[BLYP] InIr2Zr in I4/mmm, Sn-on-In substitution, 1 in every 8 substituted (remark: doubtful: it includes the strain energy of another functional's geometry): energy of substitution = 0.26 eV
[GGA-PBEsol] In3GaSb4 in C2, Te substituting for Sb (site 1 of 2), 1 in 12: energy of substitution = -0.26 eV
[BEEF-vdW] CuPd6As in C2/m, Au-on-Cu substitution, 1 in every 4 substituted (remark: doubtful: it includes the strain energy of another functional's geometry): energy of substitution = 0.82 eV
[GGA-PBEsol] Zr6SiSb2 in P31m, Ta-on-Zr substitution (12-fold site), 1 in every 18 substituted: energy of substitution = 0.88 eV
[GGA-PBEsol] PbSe2 in I4/mcm, Mg-on-Pb substitution, 1 in every 8 substituted (remark: doubtful): energy of substitution = -0.97 eV
[HSE] Gd4Ca3O9 in R3, Bi-on-Ca substitution (site 3 of 3), 1 in every 6 substituted (remark: doubtful: it includes the strain energy of another functional's geometry): energy of substitution = 5.16 eV
[r2SCAN+rVV10] SnWS4 in P-3m1, Cl-on-S substitution (site 3 of 4), 1 in every 24 substituted: energy of substitution = 1.16 eV
[MACE-MPA-0 (machine-learned potential)] HfRh6Si4 in P-6m2, Ir substituting for Rh (5-fold site), 1 in 18: energy of substitution = 0.32 eV
[r2SCAN-L] Ca2PtAu in Amm2, La substituting for Ca (next to 4 Au and 3 Pt), 1 in 12 (remark: doubtful: it includes the strain energy of another functional's geometry): energy of substitution = -0.32 eV
[PET-MAD-S 1.6 (machine-learned potential)] Y3PbC in Pm-3m, Ge substituting for Pb, 1 in 8: energy of substitution = 0.22 eV
[r2SCAN+SOC] NbIr in Pmma, Ti substituting for Nb (site 2 of 2), 1 in 12 (remark: doubtful: it includes the strain energy of another functional's geometry): energy of substitution = -0.44 eV
[GGA-PBEsol] delta-MoN in P63mc, Al-on-Mo substitution (site 1 of 2), 1 in every 16 substituted (remark: doubtful: a reported test of magnetic order or of stability may not show what is said of it): energy of substitution = 0.34 eV
[GGA-PBEsol] scheelite-type WBaO4 in I41/a, Ga-on-W substitution, 1 in every 8 substituted: energy of substitution = 9.37 eV
[HSE] Mo2VCsO8 in P-3, Nb-on-Mo substitution, 1 in every 6 substituted (remark: doubtful: it includes the strain energy of another functional's geometry): energy of substitution = -1.29 eV
[LDA] Bi2CuCsS4 in P21/m, Te-on-S substitution (next to 4 Bi), 1 in every 16 substituted (remark: doubtful: it includes the strain energy of another functional's geometry): energy of substitution = 1.25 eV
[r²SCAN] Y3ScO in R-3m, C substituting for O, 1 in 7: energy of substitution = 5.26 eV